Computed values

- TiN(001)–amorphous ZrO2–TiN(001) junction with O added at an areal density of 5.2 nm⁻², Zr atom (bonded to 7 O at 2.06 to 2.34 Å and 1 N at 2.64 Å; 2.5 Å into the amorphous ZrO2 from the electrode's outer plane) in a stack: LAK ΔSCF on r2SCAN geometries (remark: atoms' shifts narrowly missed their lab check; one small model of the interface; the oxide's binding energies are probably too high) Fermi-referenced Zr 3d binding energy of the solid minus the vacuum-referenced value for ZrF4 gas -9.10 eV